Crystal & Theory & Nearest-neighbour distance to Ga at the preferred adsorption site [Å] & Vertical distance above the outermost atom of the clean surface, at the minimum-energy site [Å] & QTAIM (Bader) charge at the minimum-energy site [e] & Absolute Hirshfeld spin moment of the adatom at its most stable site [Bohr magnetons] \\
\hline
a single Ga adatom on bare GaAs(110) & r²SCAN+rVV10 & 2.70 & 1.15 & 0.35 & 0.36 \\